{"formula": "film of Y3Al5O12(110) on KZnF3(110)", "xc": "r²SCAN+rVV10", "work of separation (WoS) [J/m2]": 1.54, "interface dipole Δ [eV]": -0.56}
{"formula": "film of MnGa(001) on NbAs(001)", "xc": "r²SCAN+rVV10", "remark": "the work of separation missed its lab check", "work of separation (WoS) [J/m2]": 2.83}
{"formula": "CuZn(110) on top of AlPO4(10−12)", "xc": "r²SCAN+rVV10", "remark": "this method failed a lab check: a work of adhesion's change between two substrates", "interfacial cleavage energy [J/m2]": 0.49}
{"formula": "bilayer Zn3In2S6", "xc": "r²SCAN+rVV10", "remark": "this method failed a lab check: work of separation", "reversible work of separation per unit interface area [J/m2]": 0.293}
{"formula": "film of NbSe3(001) on NiS(11-20)", "xc": "r²SCAN+rVV10", "work of separation (WoS) [J/m2]": 0.43, "shortest interfacial contact distance [Å]": 2.48, "contact potential difference V_CPD [eV]": -0.17}
{"formula": "film of Y3Al5O12(110) on LuN(100)", "xc": "r²SCAN+rVV10", "work of separation (WoS) [J/m2]": 1.72, "interface dipole Δ [eV]": 0.46}
{"formula": "film of WS2(0001) on SiC2N4(111)", "xc": "r²SCAN+rVV10", "work of separation (WoS) [J/m2]": 0.16, "shortest interfacial contact distance [Å]": 3.21}
{"formula": "film of ScAl3N4(010) [wurtzite (11-20)] on Si(111)", "xc": "r²SCAN+rVV10", "work of separation (WoS) [J/m2]": 1.91, "interface dipole Δ [eV]": -1.70}